First-principles data

Calculations on orthorhombic TaVNi₆ (space group Cmmm) with DFT (r2SCAN) yield a longest V bond length in the first coordination shell of 2.523 Å.
With SevenNet-l3i5 (machine-learned potential), we obtain for tetragonal Y₃Mg₂Al (space group P4/mmm) an E_f of -0.2 eV/atom.
Calculations on LaYO2H2 (space group P-4m2) with DFT (r2SCAN) yield a unit-cell edge length a of 3.858 Å, a length of lattice vector c of 11.03 Å, a mass density of 5.295 g cm⁻³ and an average nearest-neighbor distance ⟨dNN⟩ of 2.355 Å.
Calculations on PtNiCu2Al4 (space group Pmmm) with HISS yield a computed energy band gap of 0.0 eV.
With SCAN, we obtain for tetragonal ordered GaP₀.₇₅Sb₀.₂₅ (space group I4̄2m) a computed energy band gap of 1.2 eV.
With hybrid DFT (HSE06), we obtain for Cd3ZnSe4 (space group Amm2) (+3.6% shear strain between [010] and [100]) a min. optical phonon freq. at Γ (imag. as negative) of 37.13 1/cm.
With r2SCAN+SOC, we obtain for cubic Nb₃CrC₄ (space group Pm3̄m) a density of electronic states g(E) within roughly 0.2 eV on either side of the Fermi level of 0.305 states/eV per atom, a maximum spin magnetic moment on a single atom of 2.521 μ_B and a maximum on-site orbital magnetic moment (absolute value) of 0.013 μ_B.
With PET-OMat-S (machine-learned potential), we obtain for trigonal Ga₂BP₃ (space group P3m1) a bulk modulus K of 94 GPa.
In the lab, V2N (P-31m) shows a formation enthalpy of -264.5 kJ/mol, or -0.9138 eV/atom (298 K). With DFT (PBEsol), we obtain for hexagonal V₂N an E_f of -1.1 eV/atom.
Calculations on rhombohedral In₄AlPAs₄ (space group R3m) (-3% [112̄0] uniaxial strain) with hybrid DFT (HSE06) yield a computed energy band gap of 0.8 eV.
With DFT (r2SCAN), we obtain for orthorhombic TaWMo₂P₄ (space group Fmm2) a dimensionless electron–phonon coupling λel-ph of 0.284 and an electron mean free path at 300 K of 8.067 nm.
Calculations on monoclinic NaBiTi₂O₆ (space group C2/m) with DFT (r2SCAN) yield a mean atomic volume of 15 Å³/atom.